Computed values

LDA run on 6-layer WS₂ stack with AbA CaC AbA BcB AbA BcB stacking, stacking listed bottom to top, anions in uppercase (remark: not checked against measurements) finished: spacing between the facing atomic planes of layers 1 and 2 (from the bottom) = 2.935 Å, spacing between the facing atomic planes of layers 2 and 3 (from the bottom) = 2.943 Å, spacing between the facing atomic planes of layers 3 and 4 (from the bottom) = 2.943 Å, spacing between the facing atomic planes of layers 4 and 5 (from the bottom) = 2.943 Å, spacing between the facing atomic planes of layers 5 and 6 (from the bottom) = 2.935 Å
RPBE on rescaled r²SCAN geometries run on ZrSi₂ (Cmcm, no. 63), free-standing 0.48 nm thick (110) film, 8 atomic planes thick, silicon outermost on each side, initially 0.37 Å from the silicon plane beneath, conduction along [11̄0] at 300 K (remark: not checked against measurements; partly reconstructed from the ideal cut) finished: ballistic conductance per width = 1.73 G₀/nm, ballistic conductance per cross-sectional area = 0.278 ×10¹⁵ S/m², ratio to the bulk's ballistic conductance per area = 1.20, ratio to the bulk's conductivity (at the same constant relaxation time) = 1.19
PBEsol on HSE06 geometries run on bixbyite In₂O₃ (Ia3̄, no. 206), carbon substitutional on oxygen neighboring a gallium substitutional on indium (CO–GaIn), charge +3, spin 1/2, on the In site with 6 O at a mean 2.19 Å, about C1 symmetry, nucleus: In with 5 O at 2.09 to 2.20 Å, with the most spin (remark: probably depends on the cell's size; the isotropic part lacks core polarization) finished: isotropic ¹¹⁵In hyperfine coupling a = 502 MHz, axial ¹¹⁵In hyperfine coupling b (A∥ = a + 2b) = 5.62 MHz
HSE06-D3(BJ)//r²SCAN+rVV10 run on LiF(100) slab, ligand transfer F* + SiH2Cl2 → Cl* + SiH2FCl, which hands Cl to a top Li atom (originally bonded to 5 F), surface unit cell of 1.18 nm² (remark: r2SCAN+rVV10 missed its lab check on barriers; a higher saddle may lie on the way; a lower path may exist; the saddle may be that of another motion) finished: activation barrier (from the adsorbed state) = 1.00 eV, transition-state energy (relative to the separated reactants) = 0.48 eV, reverse barrier (from the adsorbed products) = 1.29 eV, overall barrier (largest rise from any state to a later one, desorption included) = 1.00 eV
RPBE//rev-vdW-DF2 run on the reaction Si3H8* → SiH3SiH2* + SiH3* on Si-terminated NbSi2(10-12) precovered with 7.8 CH3O per nm², 1.53 nm² cell (remark: the surface itself rearranges; only an estimate, as no saddle converged; it binds differently on the clean surface; the clean surface's value is doubtful) finished: energy of the transition state less that on the clean surface, both relative to the gas = 3.12 eV
ωB97M-V//ωB97X-D3(BJ) run on gas-phase dissociation CoCp(CO)(SMe2)⁺ → Co(CO)(SMe2) + Cp⁺ (remark: not checked against measurements; the double hybrid and the other functionals disagree) finished: dissociation energy at 0 K = 5.60 eV
RPBE//rev-vdW-DF2 run on the reaction Ru(Me-amd)2(CO)2* → Ru(Me-amd)(CO)2* + Me-amd* on Al-terminated RuAl(100) precovered with 13.6 H per nm², 1.61 nm² cell, Me-amd: N,N'-dimethylacetamidinate (remark: the barrier may be far too high, as the path may not begin at the reactant's lowest pose; the clean surface was searched harder than the layer; DFT didn't follow the whole path; the clean surface's value is doubtful; it binds differently on the clean surface) finished: energy of the transition state less that on the clean surface, both relative to the gas = -0.65 eV
r²SCAN+rVV10 on rescaled r²SCAN geometries run on TaC (Fm3̄m, no. 225), S trapped at a vacancy of C, S neighboring 6 Ta and 12 C, vacancy creation included, reference states: S₂(g) for added S, elemental carbon for removed C (remark: not checked against measurements) finished: solution energy (without zero-point energy) = 0.86 eV, solution energy (with zero-point energy from r2SCAN) = 0.91 eV
HSE06 run on sapphire (Al₂O₃), platinum substitutional on aluminum (PtAl), μ_tot(q = -2) = 1 μB, μ_tot(q = -3) = 0 μB (remark: one charge is never the lowest (negative U); such values missed their lab check) finished: relaxation energy (charge -2, from the geometry of charge -3) = 1.56 eV, Huang Rhys factor (charge -2, from the geometry of charge -3) = 58, effective phonon energy (charge -2, along the -2/-3 configuration coordinate) = 22 meV, relaxation energy (charge -3, from the geometry of charge -2) = 1.61 eV, Huang Rhys factor (charge -3, from the geometry of charge -2) = 51, effective phonon energy (charge -3, along the -2/-3 configuration coordinate) = 25 meV
harmonic transition-state theory on r²SCAN+rVV10//rev-vdW-DF2 run on step HBr* → Br* + H* on the Al-terminated Al₃Ti(110) surface with a Br precoverage of 8.6 nm⁻², 1.4 nm² surface supercell (remark: the same calculation in rev-vdW-DF2 missed its lab check on clean surfaces' barriers; the layer has a lower arrangement that the search missed; the surface itself rearranges; counts from the reactant's rearranged layer; may include a further rebuilding of the surface) finished: log10 of the reaction probability per collision from the gas (300 °C, if the layer doesn't block it) = -8.9
HSE06 run on m-HfO₂, calcium substitutional on hafnium neighboring copper at an interstitial site (Ca_Hf–Cuᵢ), charge 0, spin 1/2, about C1 symmetry, nucleus: O with 1 Cu at 1.93 Å and 3 Hf at 2.14 to 2.21 Å, 1.93 Å from the atom with the most spin finished: net p spin on the atom (in its PAW sphere) = 0.072 electrons
ωB97X-D3(BJ) run on gas-phase abstraction reaction of RhCl₃ with GeH₃ to give RhCl₂ and GeH₃Cl (remark: a ground state's spin is unsure) finished: reaction entropy at 298 K and 1 bar = -8.6 J/(mol K), zero-point contribution to the reaction enthalpy = 7.9 kJ/mol
r2SCAN run on B substituting for Si, plus added H, near the interface of the HfO₂/SiO₂ stack on Si₀.₇₅Ge₀.₂₅(001) strained to Si, 7.3 Å deep in Si₀.₇₅Ge₀.₂₅, from interface 1 at its top (001) face bordering SiO₂ (remark: one site in one model; one charge is only metastable; the passivant doesn't stay bonded at the defect; the same calculation in HSE06 missed its lab check) finished: transition level above valence band of Si0.75Ge0.25 (0/-2) = 0.87 eV, transition level above valence band of Si0.75Ge0.25 (-1/-2) = 0.87 eV
DD-RSH-CAM run on diamond-cubic Ge (Fd-3m), Ce on Ge's site finished: distance from the Ce atom to its nearest neighbour, Ge (charge +1) = 2.80 Å, displacement of the Ce atom from the lattice site (charge +1) = 1.30 Å, distance from the Ce atom to its nearest neighbour, Ge (charge 0) = 2.82 Å, displacement of the Ce atom from the lattice site (charge 0) = 1.29 Å, distance from the Ce atom to its nearest neighbour, Ge (charge -1) = 2.81 Å, displacement of the Ce atom from the lattice site (charge -1) = 1.26 Å
HSE06 (partly with r²SCAN force constants) + T-matrix and Boltzmann transport run on wurtzite ZnO (P6₃mc, no. 186), antimony substitutional on zinc (SbZn), defect charge +2, spin moment 1 μB, 1×10²⁰ defects per cm³, phonon-electron scattering not included (remark: the same calculation in r2SCAN missed its lab check on dopants that give free carriers; the defect's scattering is probably a little low; leaves out scattering by the defect's spin or reorientation) finished: lattice thermal conductivity at 300 K (perpendicular to c) = 20.0 W/(m K), lattice thermal conductivity at 300 K (along c) = 20.5 W/(m K)
HSE06//r²SCAN+rVV10 run on F-covered Si(111) at 3.9 F atoms/nm², starting from the clean (2×2) reconstruction with adatoms and rest atoms, surface unit cell of 1.53 nm² (remark: r2SCAN+rVV10 missed its lab check on level shifts) finished: shift of the vacuum level from the unmodified surface (against the potential deep in the slab) = 0.79 eV
RPBE//r²SCAN+rVV10 run on hydroxylated tetragonal SrTiO3(001), SrO-ended, with 3.3 OH that bridge two Sr and 3.3 lattice OH per nm², etch step HCl(g) → Cl (on 2 Sr) + H (on 1 OH), with the surface's Sr-O parted (HCl splitting its H-Cl bond, starting over Sr and O), 1.21 nm² cell (remark: not checked against measurements; the surface is metastable, as it has a lower form) finished: reaction energy (from the separated reactants to the product) = -1.33 eV, energy of the same dissociation (from the separated reactants to its lowest product found, which may be bonded otherwise than in the equation) = -1.45 eV
ωB97M-V//ωB97X-D3(BJ) run on gas-phase ion-pair formation e⁻ + NiF(iPr-amd) → Ni(iPr-amd)⁺ + F⁻ + e⁻, iPr-amd: N,N'-diisopropylacetamidinato (remark: not checked against measurements) finished: thermochemical threshold energy at 0 K = 7.98 eV
r²SCAN+rVV10//rev-vdW-DF2 run on deposition reaction HfCl₄ + Si₃H₈ → HfSi + 2 SiCl₂ + 4 H₂ (solid HfSi, all other species gaseous) (remark: this method missed its lab check, putting depositions too far uphill) finished: electronic reaction energy = 3.89 eV, reaction free energy with each gas at 1 bar (200 °C) = 1.49 eV, reaction free energy with each gas at 1 bar (300 °C) = 1.04 eV, reaction free energy with each gas at 1 bar (400 °C) = 0.59 eV
BEEF-vdW on rev-vdW-DF2 geometries run on clean Ni(111) single-crystal surface, ordered monolayer of the carboxylic acid C7H5F9O2 (R-COOH → RCOO* + ½ H2, R = 1H,1H,2H,2H-perfluorohexyl), 1-molecule cell, 2.4 molecules/nm² (remark: this kind of calculation missed its lab check; such changes were mostly too negative) finished: change in work function on coating = 0.43 eV
PBEsol run on polar orthorhombic (Pca21) HfO₂ with Y on 6.25% of the cation sites and V on 6.25% of the cation sites, fully relaxed at zero stress, one Hf₂₈Y₂V₂O₆₄ special quasirandom structure, uniform switching path that exchanges the polar and spacer layers (remark: not checked against measurements; another path to the same state is lower) finished: switching barrier = 53.0 meV per formula unit
optB88-vdW//rev-vdW-DF2 run on fragmentation of surface-bound CH₂C(CH₂)NCHC into surface-bound CH₂C(CH₂)N and CHC on silicon-terminated NiSi₂(111) with 15.6 predeposited silicon atoms per square nanometer, 1.15 nm² surface supercell (remark: the same calculation in rev-vdW-DF2 missed its lab check on clean surfaces' barriers; the barrier may be too high, as the path starts above the reactants' lowest state; the surface itself rearranges) finished: energy of the transition state less that on the clean surface, both relative to the gas = 0.31 eV
ωB97M-V/SMD//B3LYP-D4 with no outer waters run on [Ba(NH₃)(H₂O)₈]²⁺ dissolved in water, capped square antiprismatic, singlet finished: Wiberg bond order from Ba to water = 0.04
RPBE//rev-vdW-DF2 run on reaction Al(C2H5)(Cp)* → Al(Cp)* + C2H5* on Al-terminated NiAl(100) (remark: an adsorbate's ring lies on the surface, and has nearly left its metal) finished: activation barrier from the adsorbed reactant = 0.94 eV
DD-PBE0 on HSE06 geometries run on ordered Hf₀.₅Zr₀.₅O₂ (Pc, no. 7), aluminum substitutional on zirconium neighboring a tantalum substitutional on hafnium (AlZr–TaHf), polar orthorhombic phase, Hf and Zr in alternate (001) planes, charge +1, spin 1/2, about C1 symmetry, nucleus: Zr with 7 O at 2.04 to 2.30 Å, 3.67 Å from the atom with the most spin (remark: not checked against measurements; a lower, rearranged state exists; the sign means little, as η is near 1) finished: quadrupole coupling eQVzz/h of ⁹¹Zr = -19.2 MHz
r2SCAN run on interstitial H near the Si(001)/Al₂O₃ interface, 1.0 Å inside a-Al₂O₃, from interface 2, the lower Si(001)/a-Al₂O₃ interface, bonded to 1 O in the +1 charge state and to 1 Si in the -1 state (remark: one site in one model; one charge is only metastable; the glass itself may hold the carrier; its rebonding leaves an atom further out short of a bond; the same calculation in HSE06 missed its lab check) finished: transition level above valence band of Si (+1/0) = 1.75 eV
LC-ωPBE run on normal Si-O bond in the near-interface region of SiO₂ on GaN(11̄00), 1.3 Å into the amorphous SiO2 from interface 1, total charge 0, reaction: among the atoms of Si-O + a free H atom, a step that forms O-H (remark: one path at one site in one model; not checked against measurements) finished: energy of the initial state relative to the neutral site alone and a free H atom = 0.14 eV
PBE0-D3(BJ)/SMD//B3LYP-D4 run on oxidative attack of H₂O₂ on the Ge–Se bond of the GeH₂(OH)–SeGeH₃ cluster model of GeSe in water, extra explicit H2O: 3, etchant: 1 mol/L, reaction type: multistep oxidation (remark: this method missed its lab check) finished: Gibbs energy of the product complex relative to the separated reactants (25 °C) = -167.5 kJ/mol
HSE06 on r²SCAN+rVV10 geometries run on monoclinic (P21/c) Hf0.5Zr0.5O2 with Na on 6.25% of the cation sites and compensating vacancies on 4.69% of the O sites, stress-free, one quasi-random Hf15Zr15Na2O61 cell (remark: not checked against measurements) finished: highest filled level relative to the polar Pca21 phase's (aligned at the anions) = -0.13 eV, lowest empty level relative to the polar Pca21 phase's (aligned at the anions) = -0.22 eV
r2SCAN run on amorphous In-Zn oxide (In:Zn = 1:2), Zn atom (bonded to 4 O; 3.48 Å from the defect) at an O vacancy holding one H (charge -1; as H on metal; the missing O was bonded to 4 Zn; nearest metals Zn at 1.6 Å, Zn at 1.6 Å, Zn at 1.8 Å, Zn at 2.1 Å and Zn at 3.3 Å) (remark: not checked against measurements; a learned potential made the glass; it may ionize in a larger cell; metals trap two of the electrons, and in HSE06 such forms are almost never as stable as charge +1; without the cell's charged background, about 0.2 eV higher per unit of positive charge; with the core hole its sign may differ) finished: initial-state Zn 1s binding-energy shift (relative to its element's mean in the defect-free film) = 0.29 eV, initial-state Zn 1s binding-energy shift (relative to the same atom without the defect) = -0.09 eV
PBEsol + non-self-consistent spin-orbit coupling run on Pt (Fm3̄m, no. 225), free-standing 1.13 nm thick (111) film, 5 atomic planes, ordered array of 7.5 O adatoms per nm² on the upper surface, at 300 K, current flow in the [101̄] direction (remark: not checked against measurements) finished: ballistic conductance per width (Fermi level shifted by -0.2 eV) = 16.1 G₀/nm, ballistic conductance per width (Fermi level shifted by -0.1 eV) = 15.8 G₀/nm, ballistic conductance per width (Fermi level shifted by +0.1 eV) = 13.1 G₀/nm, ballistic conductance per width (Fermi level shifted by +0.2 eV) = 12.7 G₀/nm
r²SCAN+rVV10 on rev-vdW-DF2 geometries run on bare AlN(10-10), ordered monolayer of the carboxylic acid C12H22O2 (R-COOH → RCOO* + H*, R = undec-10-enyl, H* on a surface anion), 3.24 molecules per nm², 1 per cell (remark: this kind of calculation missed its lab check; such changes were mostly too negative) finished: change in work function on coating (the step in the vacuum level, with no band bending) = -1.27 eV